- VRh3 [Pm-3m]: TASK density of states N(E) averaged over approximately E_F ± 0.4 eV 0.641 states/eV per atom
- BaMgBiH [P3m1]: HSE06 calculated direct gap E_g,dir 2.247 eV, harmonic mean of the directional hole effective masses 0.331 m_e
- tetragonal CrAl₄ [I4/m], (101) face, t_film = 12.1 Å: LDA (remark: doubtful: it includes the strain energy of another functional's geometry) specific surface energy 1.72 J m⁻²
- Pd8Au2Te [C2/m], (110) surface, 7.8 Å film: r2SCAN+SOC (remark: doubtful: it includes the strain energy of another functional's geometry) specific surface energy 1.47 J m⁻²
- monoclinic MgH₄O₂At₂ [C2/m]: CAM-B3LYP calculated largest E_g near the Fermi energy 6.336 eV, calculated electronic gap between occupied and empty levels 6.336 eV
- hexagonal ZrAuIn [P6₃/mmc]: OFR2 (remark: doubtful: it includes the strain energy of another functional's geometry) formation enthalpy -0.47 eV/atom
- tetragonal FeNi₅ [P4/mmm], (110) face, t_film = 10.4 Å: HSEsol (remark: doubtful: the cells may be in different spin or electronic states, so their differences needn't come from the stated change) net spin moment 1.21 Bohr magnetons per atom
- orthorhombic Rb₂AsP₂ [Fmmm], neutral rubidium vacancy (VRb) (8-fold site), 50-site supercell, all Δμ = 0 relative to the elemental phases: HSE06 (remark: doubtful: it includes the strain energy of another functional's geometry) E_f 1.78 eV
- tetragonal BiSb₇O₄S₈ [I4mm]: rev-vdW-DF2 formation enthalpy -0.74 eV/atom
- HfRuSi [Pnma], (100) surface, 9.5 Å film: BLYP work function 4.14 eV
- monoclinic HfTiSSe₃ [Pm], ultrathin sheet, N = 2 layers: LDA calculated E_g 0.00 eV
- CaMgAgGa [F-43m], (110) surface, 9.8 Å film: HSE06 (remark: doubtful: it includes the strain energy of another functional's geometry) specific surface energy 0.63 J m⁻²
- TiSn4Se10 [C2/m], sheet, 2 layers: r2SCAN+D3(BJ) cleaving energy 0.32 J m⁻²
- trigonal Ge₆SSe₄Te [P3m1], neutral selenium on the germanium site (SeGe) (site 6 of 6), 48-site supercell, all Δμ = 0 relative to the elemental phases: N12 (remark: doubtful: it includes the strain energy of another functional's geometry) E_f 2.02 eV
- orthorhombic ScNi₂Pt₂Au [Imm2]: r2SCAN+rVV10 formation enthalpy -0.57 eV/atom
- L12 Au₃Cu: PBEsol density of states N(E) averaged over approximately E_F ± 0.4 eV 0.297 states/eV per atom